gaseous Ge(iPr)Cl3, name: trichloro(isopropyl)germane; ωB97X-D3(BJ); zero-point energy 2.698 eV
gaseous Sc(NH2)2⁺, singlet, cation of: diamidoscandium; ωB97X-D3(BJ); zero-point energy 1.339 eV; lowest harmonic wavenumber 160 cm-1; highest harmonic wavenumber 3608 cm-1
gaseous SbF2, name: antimony difluoride; ωB97X-D3(BJ); zero-point energy 0.092 eV
gaseous BS⁺, triplet, cation of: boron monosulfide; ωB97X-D3(BJ); zero-point energy 0.062 eV; harmonic wavenumber 998 cm-1